First-principles data

## TiSi<sub>2</sub> [Fddd], vacancy-mediated Mg diffusion, on Si's site, paired with a vacancy of Si, axes a < b < c
RPBE on r²SCAN geometries results
remark: not checked against measurements; activation energies built on it missed their lab check
migration barrier (in all three dimensions): 1.03 eV
top of the highest hop in which the guest moves (above the lowest guest-vacancy pair): 0.26 eV

## diffusion of the interstitial C in bulk θ-CuAl2
RPBE results
remark: not checked against measurements
migration barrier: 0.78 eV

## Al3V [I4/mmm], interstitial Al, D022 structure
DFT (r2SCAN) results
remark: this method missed its lab check on diffusion in compounds; uses lower magnetic states in which it wasn't relaxed
migration barrier (in the basal plane): 0.89 eV
activation energy of diffusion, formation plus migration (in the basal plane, stoichiometric crystal at 300 °C): 6.02 eV

## RuSi [Pm-3m], Si vacancy (V<sub>Si</sub>)
DFT (r2SCAN) results
remark: this method missed its lab check on diffusion in compounds
migration barrier: 1.94 eV
activation energy of diffusion, formation plus migration (stoichiometric crystal at 300 °C): 2.40 eV

## β-Si<sub>3</sub>N<sub>4</sub>, K<sub>i</sub> diffusion, path: the lowest for long-range travel along one line, charge +1
DFT (r2SCAN) results
remark: not checked against measurements
migration barrier: 0.10 eV
migration volume (positive if pressure raises the barrier): 0.1 Å³
slope of the migration barrier with tensile biaxial strain in the (001) plane: -14 meV/%
slope of the migration barrier with tensile strain under uniaxial stress along [100]: -4 meV/%

## Pd adatom on the Fe<sub>2</sub>P-type Pd<sub>2</sub>Si(11-20) surface with Pd termination, ideal cut, lowest-energy termination
DFT (PBEsol) results
remark: the same calculation in r2SCAN missed its lab check on pure metals' adatoms; this ideal face wouldn't be stable in equilibrium; the crystal distorts easily, so it may depend on the cell
migration barrier (along [001]): 0.95 eV
migration barrier counted from the lowest metastable state on its path (along [001]): 0.30 eV

## VSi2 [P6222], interstitial Si
DFT (PBEsol) results
remark: the same calculation in r2SCAN missed its lab check on diffusion in compounds
migration barrier (in the basal plane): 0.79 eV
activation energy of diffusion, formation plus migration (in the basal plane, stoichiometric crystal at 300 °C): 5.43 eV
migration barrier (along c): 0.79 eV
activation energy of diffusion, formation plus migration (along c, stoichiometric crystal at 300 °C): 5.43 eV

## Al vacancy on the Al-terminated (100) surface of CsCl-type RuAl, ideal cut, lowest-energy termination
DFT (r2SCAN) results
remark: this method missed its lab check on pure metals' adatoms; uses lower magnetic states in which it wasn't relaxed
migration barrier: 1.57 eV
activation energy of diffusion, formation plus migration (stoichiometric crystal at 300 °C): 3.00 eV

## 4H-SiC, Pd<sub>i</sub> diffusion, path: the lowest for long-range travel within one plane, charge 0
DFT (r2SCAN) results
remark: not checked against measurements
migration barrier: 0.83 eV

## Mo [Im-3m], Ag migration by the vacancy mechanism, on Mo's site, paired with a vacancy of Mo
optB86b-vdW on r²SCAN geometries results
remark: not checked against measurements
migration barrier (in all three dimensions): 1.20 eV
top of the highest hop in which the guest moves (above the lowest guest-vacancy pair): 0.51 eV
solute-vacancy binding energy (positive if they attract): 0.50 eV

## diffusion of the Al self-interstitial in bulk Al3Sc
RPBE results
remark: the same calculation in r2SCAN missed its lab check
migration barrier: 0.05 eV

## Rh [Fm-3m], vacancy-mediated W diffusion, on Rh's site, paired with a vacancy of Rh
optB86b-vdW on r²SCAN geometries results
remark: not checked against measurements
migration barrier (in all three dimensions): 2.20 eV
top of the highest hop in which the guest moves (above the lowest guest-vacancy pair): 2.20 eV
solute-vacancy binding energy (positive if they attract): -0.04 eV

## iridium self-interstitial diffusing along the symmetrical Σ3 (111)[1-10] tilt boundary in CsCl-structured IrAl
DFT (PBEsol) results
remark: not checked against measurements
migration barrier (along [1-10]): 2.82 eV
migration barrier (along [11-2]): 2.82 eV
migration barrier in the easiest direction minus the bulk's: 2.20 eV
migration barrier in the easiest direction minus the bulk's, plus the segregation energy: -6.33 eV

## Cu [Fm-3m], monovacancy (V<sub>Cu</sub>)
DFT (PBEsol) results
remark: the same calculation in r2SCAN missed its lab check on diffusion in compounds, but not in pure metals
migration barrier: 0.82 eV
activation energy of diffusion, formation plus migration: 2.07 eV

## rutile SnO<sub>2</sub>, diffusion of Sn-site Ti via Sn vacancies, path: the lowest for long-range travel along one line, charge -4
hybrid DFT (HSE06) results
remark: not checked against measurements
migration barrier: 3.37 eV
migration volume (positive if pressure raises the barrier): 1.7 Å³
slope of the migration barrier with tensile biaxial strain in the (001) plane: -77 meV/%
slope of the migration barrier with tensile strain under uniaxial stress along [100] (minimum over orientations): -91 meV/%
slope of the migration barrier with tensile strain under uniaxial stress along [100] (maximum over orientations): 59 meV/%

## w-AlN, As<sub>i</sub> diffusion, path: the lowest for long-range travel, charge -1
DFT (PBEsol) results
remark: not checked against measurements
migration barrier: 1.49 eV

## diffusion of the pair of substitutional O and a vacancy on N sites along the Σ3 (111)[1-10] symmetric tilt grain boundary in rock-salt TiN
RPBE results
remark: not checked against measurements
migration barrier (along [1-10]): 2.77 eV
migration barrier (along [11-2]): 2.77 eV
migration barrier in the easiest direction minus the bulk's: -0.24 eV
migration barrier in the easiest direction minus the bulk's, plus the segregation energy: -0.40 eV

## wurtzite BeO [P63mc], Cl migration by the interstitial mechanism, path: the lowest for long-range travel, charge -1
DFT (PBEsol) results
remark: not checked against measurements
migration barrier: 1.84 eV

## the Si vacancy on Si-terminated C40 TaSi2(10-11), top atoms shifted to the lowest form found in the cut's own cell
DFT (r2SCAN) results
remark: this method missed its lab check on pure metals' adatoms; its lowest form is 2 × Si vacancy plus Si adatom; a lower path may exist
migration barrier (along [010]): 1.30 eV
activation energy of diffusion, formation plus migration (along [010], stoichiometric crystal at 300 °C): 1.65 eV
migration barrier counted from the lowest metastable state on its path (along [010]): 1.09 eV
migration barrier (across [010]): 1.43 eV
activation energy of diffusion, formation plus migration (across [010], stoichiometric crystal at 300 °C): 1.78 eV
migration barrier counted from the lowest metastable state on its path (across [010]): 1.22 eV

## ferroelectric orthorhombic HfO<sub>2</sub>, Mn<sub>i</sub> diffusion, path: the lowest for long-range travel along one line, charge +3
hybrid DFT (HSE06) results
remark: depends on the cell's size; not checked against measurements
migration barrier: 2.49 eV
migration volume (positive if pressure raises the barrier): 5.3 Å³

## zinc-blende SiGe, Ga<sub>i</sub> diffusion, an ordered alloy, path: the lowest for long-range travel, charge +1
DFT (r2SCAN) results
remark: not checked against measurements
migration barrier: 1.41 eV
migration volume (positive if pressure raises the barrier): 3.8 Å³
slope of the migration barrier with tensile biaxial strain in the (001) plane: -26 meV/%
slope of the migration barrier with tensile strain under uniaxial stress along [110] (minimum over orientations): -62 meV/%
slope of the migration barrier with tensile strain under uniaxial stress along [110] (maximum over orientations): 37 meV/%

## Ti<sub>2</sub>CN [I4<sub>1</sub>/amd], Co<sub>i</sub> diffusion, an ordered alloy
optB86b-vdW on r²SCAN geometries results
remark: not checked against measurements
migration barrier (along [100]): 0.81 eV
migration barrier (in all three dimensions): 1.17 eV
solution energy at the highest saddle (against bulk Co): 6.11 eV

## NiSi [Pnma], vacancy-mediated Pd diffusion, on Si's site, paired with a vacancy of Si, axes b < a < c
optB86b-vdW on r²SCAN geometries results
remark: not checked against measurements; an upper bound; activation energies built on it missed their lab check
migration barrier (along [010]): 1.28 eV
upper bound on the migration barrier (in all three dimensions): 1.49 eV
top of the highest hop in which the guest moves (above the lowest guest-vacancy pair): 0.52 eV

## face-centered cubic Au, diffusion of Au-site Al via Au vacancies, path: the lowest for long-range travel
RPBE results
migration barrier: 0.35 eV